Calculated properties

Si, hafnium interstitial (Hf(i)), charge +2, spin 1, about C3v symmetry, nucleus: Si with 4 Si at 2.35 to 2.36 Å, 4.53 Å from the atom with the most spin, mean of 6 alike by DD-PBE0 on HSE06 geometries (remark: the ground state is unsure) → N↑ − N↓ in the atom's Voronoi cell 0.010 electrons